DFT results

the aqueous cleavage of the Si-C bond of SiF-CH2 at a corner of the cage Si4(CH2)6, whose other corners bear H (a cluster model of SiC) by OH⁻ (3 further explicit waters, etchant at 1 mol/L, associative path) was studied in LC-ωPBE-D3(BJ)/SMD//B3LYP-D4 (remark: this method missed its lab check; the change with temperature is unreliable), where its log10 of the Eyring rate per bond in s⁻¹ (80 °C, 1 mol/L of etchant) equals -8.8.